Simulation summary

compound & space group & case & functional & remark & result \\
\hline
geversite (platinum diantimonide) & - & (111) surface, 11.2 Å film & LDA & doubtful: the cells may differ in a second way, such as a distortion that only some of them made, so their differences needn't come from the stated change & D(E) averaged from about 0.4 eV below to about 0.4 eV above EF 0.405 states/eV per atom \\
manganese distannide & I4/mcm & Mn-site Mo (Mo_{Mn}), 12.5% Mo & LDA & - & D(E) averaged from about 0.4 eV below to about 0.4 eV above EF 0.659 states/eV per atom; DOS spin polarization near EF -16.68 %; total spin magnetic moment of the cell 17.63 μ_B; largest on-site spin moment 3.134 μ_B \\
ZrSnSe₄ & P2/m & - & LDA & - & D(E) averaged from about 0.4 eV below to about 0.4 eV above EF 0.275 states/eV per atom \\
Pt₂Te₃ & C2/m & neutral Pt self-interstitial (Ptᵢ), 30-atom cell & PBEsol & - & D(E) averaged from about 0.4 eV below to about 0.4 eV above EF 0.337 states/eV per atom \\
ZrTi5 & P-6m2 & V substituting for Zr, 1 in 4 & PBEsol & - & D(E) averaged from about 0.4 eV below to about 0.4 eV above EF 1.263 states/eV per atom; DOS spin polarization near EF 0.44 %; total spin magnetic moment of the cell 0.220 μ_B; largest on-site spin moment 0.199 μ_B \\
HfSi₅C₄Ge₂ & Pmm2 & - & LDA & - & D(E) averaged from about 0.4 eV below to about 0.4 eV above EF 0.188 states/eV per atom \\
PbSi₄Ge₅ & Cm & - & PBEsol & - & D(E) averaged from about 0.4 eV below to about 0.4 eV above EF 0.137 states/eV per atom \\
MoSiC2 & R3m & - & PBEsol & doubtful: the average over energy may be far from the value at the Fermi level itself, and can even change the other way & D(E) averaged from about 0.4 eV below to about 0.4 eV above EF 0.486 states/eV per atom \\